r2SCAN+rVV10 run on TiO2 with an amorphous structure, reaction Ti-O + H2O → Ti-OH + H-O of one molecule with one Ti-O bond, product of attack at the Ti of one TiO6 unit, on a typical 1.92 Å bond whose leaving O was shared by 3 Ti at 97° and 155° to it (remark: a learned potential made the glass; other bonds change too; the attacked bond doesn't fully break) finished: Bader atomic charge Q of the attacked titanium centre = 2.34 e, Bader charge of the leaving oxygen = -1.25 e, AIM charge on the oxygen atom from the reactant molecule = -1.23 e, transferred-H Bader charge = 0.63 e